DFT results

1. Mg2Co3Si [R-3m, No. 166]: DFT (PBE) mean atomic volume 13.2 Å^3/atom
2. K3SbS4 [Cmc21, No. 36]: DFT (PBE) formation energy per atom -0.90 eV atom⁻¹
3. Tl6ThI10 [C2/m]: r2SCAN meta-GGA mean atomic volume 49.3 Å^3/atom
4. CuMnO3 [P-1]: HSE06 hybrid DFT net magnetization 0.40 μB/atom
5. CsLiIn2Br6 [F-43m, No. 216]: r2SCAN meta-GGA calculated band gap 2.24 eV
6. NaTl4O2Br [C2/c, No. 15]: r2SCAN+rVV10 B_0 22 GPa
7. HeCoF3 [P4/mbm]: HSE06 hybrid DFT mean atomic volume 11.2 Å^3/atom
8. Ta4VSiB2 [I4/mcm, No. 140]: DFT (PBE) density 12.67 g cm⁻³, formation energy with respect to competing phases -45 meV per atom, E_coh 7.60 eV atom⁻¹, DOS(E_F) 0.35 per eV per atom
9. LuBO3 [Cm]: DFT (PBE) net magnetization 0.00 μB/atom
10. Li4SnS4 [I41, No. 80]: r2SCAN meta-GGA net magnetization 0.00 μB/atom
11. La2MgPd2 [P4/mbm, No. 127]: r2SCAN meta-GGA formation energy per atom -0.74 eV atom⁻¹
12. MgCr2Se4 [Fd-3m, No. 227]: r2SCAN meta-GGA density 4.79 g cm⁻³, formation energy with respect to competing phases -16 meV per atom, E_coh 3.72 eV atom⁻¹
13. Rb5I4Br [I4/m, No. 87]: r2SCAN+rVV10 density 3.59 g cm⁻³, formation energy with respect to competing phases 6 meV per atom, E_coh 2.90 eV atom⁻¹
14. CeB12 [Fm-3m, No. 225]: r2SCAN meta-GGA formation energy per atom -0.26 eV atom⁻¹
15. Ba2NiH5 [Pmn21, No. 31]: r2SCAN meta-GGA net magnetization 0.00 μB/atom
16. LuTaO4 [P21/m, No. 11]: r2SCANh net magnetization 0.00 μB/atom
17. Rb2KMnF6 [I4/m, No. 87]: r2SCAN+U (remark: the magnetic order is undecided) largest atomic magnetic moment 3.30 Bohr magnetons, net magnetization 0.27 T, energy of the lowest non-ferromagnetic order relative to the ferromagnetic state 0.0 meV per magnetic atom
18. K4CaU3O12 [Im-3m, No. 229]: DFT (PBE) net magnetization 0.00 μB/atom
19. CaAgFeF6 [R-3, No. 148]: r2SCAN meta-GGA net magnetization 0.00 μB/atom
20. TiTaNb [I4mm, No. 107]: DFT (PBE) formation energy per atom 0.06 eV atom⁻¹
21. NeCoF3 [I4/mcm, No. 140]: r2SCAN+U density 3.99 g cm⁻³, formation energy with respect to competing phases 34 meV per atom
22. CoBeSi [P4/nmm, No. 129], spin-unpolarized: r2SCAN meta-GGA calculated band gap 0.00 eV
23. YFe2Ge3 [Cmmm, No. 65]: r2SCAN meta-GGA mean atomic volume 16.5 Å^3/atom
24. CaAu5In [I-4m2, No. 119]: r2SCAN meta-GGA calculated band gap 0.00 eV